According to PBEsol ΔSCF on HSE06 geometries, a Si atom (bonded to 3 Si at 2.36 to 2.41 Å; 2.3 Å from the defect's centre; 3.2 Å into the Si from the interface) at a Si vacancy (charge 0; 1.8 Å into the Si from the interface) in a stack of (001)Si/Si4O5N2 structure (remark: atoms' shifts narrowly missed their lab check; one small model of the interface; atoms move off their sites; the frozen core made Si's shifts 12% too large in test molecules) has a Si 2p core-level shift relative to the same atom in the defect-free structure of -1.19 eV, an initial-state component of the Si 2p CLS vs. the same atom in the defect-free cell of -1.11 eV and a screening part of the defect-induced Si 2p core-level shift (same atom, with vs. without the defect) of -0.08 eV.